Calculated properties

When KNbOI₄ (C2) is calculated with r2SCAN+rVV10, the E_f is -1.34 eV per atom.
When Sc₂ZrP₂ (P4/mbm) is calculated with r²SCAN, the interband part of Im ε(ω) at a photon energy of 0.5 eV is 50, the interband part of Im ε(ω) at a photon energy of 0.75 eV is 33, the interband part of Im ε(ω) at a photon energy of 1 eV is 22, the interband part of Im ε(ω) at a photon energy of 1.25 eV is 15, the interband part of Im ε(ω) at a photon energy of 1.5 eV is 13 and the interband part of Im ε(ω) at a photon energy of 2 eV is 16.
When GaCl₄ (C2/m) is calculated with r2SCAN+rVV10, the smallest chlorine–chlorine separation d_min is 2.01 Å and the nearest-neighbour Ga–Cl distance is 2.11 Å.
We ran r2SCAN+rVV10 on Sr2LaGaO (P4/mmm) and found that its 5d orbital population per La atom (occupied states) is 2.1, its E_F-referenced center of mass of the occupied La 5d partial DOS is -1.87 eV, its 4f orbital population per La atom (occupied states) is 0.2, its E_F-referenced center of mass of the occupied La 4f partial DOS is -2.37 eV, its 4s orbital population per Ga atom (occupied states) is 1.4 and its E_F-referenced center of mass of the occupied Ga 4s partial DOS is -5.39 eV.